DFT results

crystal	space group	functional	result
Ra2CdReO6	Fm-3m	r²SCAN shifted to the HSE06 gap	efficiency of an ideal solar cell 0.5 μm thick by direct absorption 19.0 %
Au3Al	C2/m	r²SCAN	volume 16.9 Å³/atom
Ti2Si	Pnma	r²SCAN	mean Bader charge (Ti) 0.94 e; mean Bader charge (Si) -1.87 e
rubidium tungsten fluoride (Rb$_2$WF$_7$)	Pmn2$_1$	r²SCAN+U	energy above hull 0.0 meV/atom; density 4.43 g/cm³
barium yttrium zinc germanide (BaYZn$_2$Ge$_2$)	P6$_3$/mmc	r²SCAN	nearest neighbours (Zn–Ge) 2.46 Å; nearest neighbours (Y–Zn) 3.12 Å; nearest neighbours (Ba–Ge) 3.54 Å
Ra$_2$Cd(PO$_4$)(P$_2$O$_7$)	Imm2	r²SCAN	energy above hull 49 meV/atom; cohesive energy 5.24 eV/atom; density 5.49 g/cm³; formation energy with spin-orbit coupling -2.568 eV/atom
Sr2IrAl	R3m	r²SCAN+rVV10	shear modulus 9.9 GPa; Young's modulus 26.9 GPa; Poisson ratio 0.36; density 5.02 g/cm³; hydrostatic bulk modulus 27.1 GPa; universal anisotropy index 3.3
K2SnCl2F4	I4/mmm	r²SCAN	field gradient Vzz (K) -3.02 ×10²¹ V/m²; field gradient's asymmetry (K) 0.00; quadrupole coupling size (K) 4.40 MHz; highest NQR line (K) 2.20 MHz; field gradient Vzz (Sn) 3.66 ×10²¹ V/m²; field gradient's asymmetry (Sn) 0.00